Calculated properties

DFT (LDA) gives wurtzite Al0.75Sc0.25N with Ca on 4.17% of the cation sites and Zr on 4.17% of the cation sites (stress-free, one quasi-random Al32Sc12Zr2Ca2N48 cell, single domain) (remark: not checked against measurements) an elastic stiffness constant C11 of 295 GPa, an elastic stiffness constant C12 of 155 GPa, an elastic stiffness constant C13 of 136 GPa, an elastic stiffness constant C33 of 207 GPa and an elastic stiffness constant C44 of 94 GPa.
one-shot HSE06 on r²SCAN+rVV10 orbitals and geometries gives a free-standing (111) film of 5 cation layers cut from polar orthorhombic (Pca21) HfO2 (polar axis c, with 1 HF taken up on each face per 45 Å² cell) (remark: not checked against measurements) a bulk energy of the parent phase with respect to monoclinic P21/c bulk of 71.9 meV per cation.
vdW-DF2 gives C2H2 adsorbed on Ru(0001)-(2×2)-O with 0.25 ML O in hcp hollows (coverage 0.99 per nm², intact) (remark: not checked against measurements) an E_ad (negative values indicate attraction to the surface) of -1.44 eV.
RPBE predicts that a single tantalum atom on the TiN(111) surface capped by a full NH monolayer at the lattice sites of the next nitrogen layer (remark: the same calculation in r2SCAN+rVV10 missed its lab check on metal adatoms; the adatom is metastable, as it's lower once it enters or rearranges the surface; it has partly or wholly broken a bond of the surface; an idealized termination) has an E_b of the adatom relative to the free atom (negative = bound) of -6.937 eV.
DD-PBE0 gives the N-for-O substitution in amorphous In-Zn oxide with 2 In to every 1 Zn (at an O site originally bonded to Zn at 2.07 Å, Zn at 2.10 Å, In at 2.17 Å, In at 2.32 Å, Fermi level at the conduction band minimum, against ½N2 and ½O2) (remark: a learned potential made the glass; not checked against measurements, and a related check on crystals missed; one site in one model) a formation energy in charge state +1 of 5.40 eV and a formation energy in charge state -1 of 4.07 eV.
r²SCAN with HSE06 band edges predicts that Y on Hf's site in HfZrO4 in P21 (an ordered alloy) (remark: this method missed its lab check) has a max. stable charge state q of 1 e and a minimum stable charge q_min of -1 e.
rev-vdW-DF2 gives one Cu atom on free-standing monolayer 1H-TaS2 with O in place of one S of the upper face (where it lands from below) a Q_B(Cu) of 0.52 e, a Hirshfeld spin moment of Cu of 0.00 μ_B, a net spin moment of 0 μ_B, a shortest copper–sulfur distance of 2.24 Å and a shortest copper–tantalum distance of 2.73 Å.
PBE0-D3(BJ) gives gaseous SiH2(NH3) a coordination bond length Si-H, central atom to ligand of 1.528 Å, a coordination bond length Si-N, central atom to ligand of 2.035 Å, an intrinsic atomic orbital charge on the central Si of -0.01 e and a q(Si) of the central atom from Bader analysis of 1.35 e.
DFT (r2SCAN) gives an O atom (bonded to 1 In, 1 Ga and 1 Zn at 1.81 to 2.09 Å) in amorphous InGaZnO4 of low density (4.75 g/cm³) (defect-free, quenched sample 4) (remark: such values missed their lab check; a learned potential made the glass) a ¹⁷O QCC (C_Q) of 3.83 MHz and a η_Q of 0.72.
r²SCAN molecular dynamics gives one impact of a neutral 50 eV Ar atom on amorphous SiO2 with free OH at a surface density of 1.4 groups/nm² (incident at 75° from the normal, on a line that passes 1.57 Å from O 0.6 Å below the top and 1.87 Å from O 0.4 Å below the top, slab at 0 K, depths below the host's highest atom, negative above it) (remark: one trajectory, not a mean; a learned potential made the glass) a kinetic energy of the substrate at t = 118.8 fs of 4.94 eV and a kinetic energy of the substrate at t = 160.1 fs of 4.79 eV.
r²SCAN+rVV10 predicts that one Ar atom in boron-doped amorphous silica (4 B per 15 Si, Si30B8O72 supercell) (at one cell's bottleneck, in a ring of 8 Si and 8 O atoms, centred 2.04 Å from the nearest atom of the undisturbed glass, closest contact Ar to O 2.73 Å) (remark: not checked against measurements; the glass is a bond-switching model) has an activation energy for permeation, from the gas phase to the top of the easiest path through the glass of 0.85 eV, a migration barrier from the lowest-energy site to the highest saddle point on the most favorable path through the glass of 1.12 eV and a change in the permeation barrier due to zero-point motion of 0.02 eV.
hybrid DFT (HSE06) predicts that a P-on-N substitution neighboring a F-on-N substitution in wurtzite GaN (in its lowest form at each charge) (remark: not checked against measurements) has a P_min (q = 0), lowest principal value of the elastic dipole tensor P_ij (P > 0 for expansion) of 13.8 eV, a second-largest principal component of the elastic dipole tensor for charge state 0 (positive if the defect expands the lattice) of 27.1 eV and a highest principal component of the elastic dipole tensor, P_max (charge state 0, positive for expansion of the host) of 32.7 eV.
RPBE//rev-vdW-DF2 predicts that adsorbed SiI2CH3 on the Si-terminated (011) facet of PtSi (axes chosen so that b < a < c) (remark: the same calculation in rev-vdW-DF2 missed its lab check) has a reaction energy of formation from gaseous CH4, SiH4, HI and H2 of -1.56 eV.
LAK predicts that NbPSe in Immm (r2SCAN structure, axes a < b < c) has a ρ₀λ product along a (constant mean free path approximation) of 22.9 ×10⁻¹⁶ Ω m², a resistivity–mean free path product for transport along b, constant-λ approximation of 20.3 ×10⁻¹⁶ Ω m², a product of bulk resistivity and electron mean free path for current along c, with constant mean free path of 47.9 ×10⁻¹⁶ Ω m² and a ρλ product (constant mean free path, from the direction-averaged conductivity) of 26.3 ×10⁻¹⁶ Ω m².
ωB97M-V//PBE0-D3(BJ) predicts that the gas-phase reaction BH2(NMe2) → BH3 + MeN=CH2 (remark: not checked against measurements) has a ΔH_298K for the reaction of 260.4 kJ mol⁻¹, a reaction free energy at 298 K and 1 bar of 213 kJ mol⁻¹, a reaction free energy at 500 K and 1 bar of 181 kJ mol⁻¹ and a reaction free energy at 700 K and 1 bar of 149 kJ mol⁻¹.
ωB97M-V//ωB97X-D3(BJ) gives CO⁺ formation by elimination of neutral FeBr2(CO)3 from gas-phase FeBr2(CO)4⁺ (remark: not checked against measurements; a ground state's spin is unsure) a dissociation energy (T = 0 K) of 6.21 eV.